r2SCAN+rVV10 predicts that ZrSe2Cl2 (C2/m) has an electron DOS mass of 1.39 m₀, a smallest principal value of the conduction-band effective mass tensor of 0.21 m₀, an effective electron mass mn* in the direction of largest mass of 2.17 m₀, an interband spacing to the next-higher band at the electron band edge of 0.44 eV, a hole density-of-states effective mass of 4.35 m₀ and a lowest hole effective mass in any crystal direction of 0.58 m₀.
r2SCAN meta-GGA gives BeGa2O4 (I-42d) an electron DOS mass of 0.34 m₀, a smallest principal value of the conduction-band effective mass tensor of 0.33 m₀, an effective electron mass mn* in the direction of largest mass of 0.37 m₀, an interband spacing to the next-higher band at the electron band edge of 3.01 eV, a hole density-of-states effective mass of 26.11 m₀ and a lowest hole effective mass in any crystal direction of 4.68 m₀.